{"compound": "HoCrTeO6", "space_group": "P-31c", "method": "r²SCAN+U", "number of 5p electrons per tellurium atom in filled states": 1.2, "occupied Te 5p band center relative to the valence band maximum [eV]": -6.17, "number of 2p electrons per oxygen atom in filled states": 5.0, "occupied O 2p band center relative to the valence band maximum [eV]": -3.26}
{"compound": "Mg4AuGa", "space_group": "P4/mmm", "method": "r²SCAN", "number of 5d electrons per gold atom in filled states": 9.8, "band center ε_5d − EF of occupied Au states [eV]": -5.08, "number of 4s electrons per gallium atom in filled states": 1.7, "band center ε_4s − EF of occupied Ga states [eV]": -6.29, "number of 4p electrons per gallium atom in filled states": 3.8, "band center ε_4p − EF of occupied Ga states [eV]": -1.85}
{"compound": "Rb2TlYF6", "space_group": "P2_1/c", "method": "r²SCAN", "number of 4d electrons per yttrium atom in filled states": 1.0, "occupied Y 4d band center relative to the valence band maximum [eV]": -2.83, "number of 2p electrons per fluorine atom in filled states": 5.7, "occupied F 2p band center relative to the valence band maximum [eV]": -2.27}
{"compound": "Cu14AuSn", "space_group": "Amm2", "method": "r²SCAN", "number of 3d electrons per copper atom in filled states": 9.8, "band center ε_3d − EF of occupied Cu states [eV]": -2.97, "number of 5d electrons per gold atom in filled states": 9.7, "band center ε_5d − EF of occupied Au states [eV]": -5.74, "number of 5s electrons per tin atom in filled states": 1.5, "band center ε_5s − EF of occupied Sn states [eV]": -8.60}
{"compound": "Ho6Cu16Al7", "space_group": "Fm-3m", "method": "r²SCAN", "number of 5d electrons per holmium atom in filled states": 2.3, "band center ε_5d − EF of occupied Ho states [eV]": -2.16, "number of 3d electrons per copper atom in filled states": 9.7, "band center ε_3d − EF of occupied Cu states [eV]": -3.35, "number of 3p electrons per aluminum atom in filled states": 2.7, "band center ε_3p − EF of occupied Al states [eV]": -2.97}
{"compound": "Sc3Ru3GeSi2", "space_group": "P-62m", "method": "r²SCAN", "number of 3d electrons per scandium atom in filled states": 1.9, "band center ε_3d − EF of occupied Sc states [eV]": -2.31, "number of 4d electrons per ruthenium atom in filled states": 7.4, "band center ε_4d − EF of occupied Ru states [eV]": -2.52, "number of 4s electrons per germanium atom in filled states": 1.3, "band center ε_4s − EF of occupied Ge states [eV]": -9.98}
{"compound": "SrBePaN3", "space_group": "P21/m", "method": "r²SCAN", "number of 6d electrons per protactinium atom in filled states": 2.0, "occupied Pa 6d band center relative to the valence band maximum [eV]": -2.70, "number of 5f electrons per protactinium atom in filled states": 1.6, "occupied Pa 5f band center relative to the valence band maximum [eV]": -1.36, "number of 2p electrons per nitrogen atom in filled states": 4.1, "occupied N 2p band center relative to the valence band maximum [eV]": -1.90}
{"compound": "La3InSe6", "space_group": "Cmc2_1", "method": "r²SCAN+rVV10", "number of 5d electrons per lanthanum atom in filled states": 1.7, "number of 4f electrons per lanthanum atom in filled states": 0.2, "occupied La 4f band center relative to the valence band maximum [eV]": -1.04, "number of 5s electrons per indium atom in filled states": 1.0, "occupied In 5s band center relative to the valence band maximum [eV]": -5.84, "number of 5p electrons per indium atom in filled states": 1.6}